ZnGaInO4 in P2/m, vacant zinc site (VZn), Ga and Zn ordered in rows, charge -2, atom: Zn with 5 O at 1.96 to 2.12 Å, 3.1 Å from the defect; PBEsol ΔSCF on r2SCAN geometries (remark: such values missed their lab check, which had only other elements); Zn 2p core-level shift relative to the perfect crystal -0.82 eV
amorphous mixed oxide of indium, gallium and zinc in the atomic proportions 1:1:2, Zn atom (neighbours O at 1.91, 1.97, 1.99 and 2.04 Å; nearest metal Zn at 3.06 Å; 2.42 Å from the defect) at interstitial H (charge +1; as a hydroxyl; nearest metals Ga at 2.3 Å, Zn at 2.4 Å, Ga at 2.7 Å, Zn at 2.9 Å and Ga at 3.6 Å); r2SCAN ΔSCF (remark: not checked against measurements; a learned potential made the glass; without the cell's charged background, about 0.2 eV higher per unit of positive charge); Zn 2p core-level binding energy shift relative to the Zn average in the defect-free film -0.28 eV
amorphous indium-zinc oxide (1:3 In:Zn), Zn atom (neighbours O at 1.94, 1.98 and 2.01 Å; H at 1.64 Å; nearest metal Zn at 2.90 Å; 1.64 Å from the defect) at an O vacancy holding one H (charge +1; as H on metal; the missing O was bonded to 2 In and 1 Zn; nearest metals Zn at 1.8 Å, In at 2.1 Å, Zn at 2.7 Å, In at 2.7 Å and Zn at 2.9 Å); r2SCAN ΔSCF (remark: not checked against measurements; a learned potential made the glass; includes a lasting rearrangement of the glass; without the cell's charged background, about 0.2 eV higher per unit of positive charge); Zn 2p core-level binding energy shift relative to the Zn average in the defect-free film 0.16 eV
wurtzite ZnO in P63mc, defect pair of a vacant zinc site and hydrogen in an interstitial position (Va(Zn)–H(i)), charge -1, atom: Zn with 4 O at 1.90 to 2.04 Å, 3.1 Å from the defect; r2SCAN ΔSCF (remark: such values missed their lab check, which had only other elements); Zn 2p core-level shift relative to the perfect crystal -0.66 eV; initial-state contribution to the Zn 2p core-level shift relative to the perfect crystal -0.65 eV; final-state contribution to the Zn 2p core-level shift relative to the perfect crystal -0.01 eV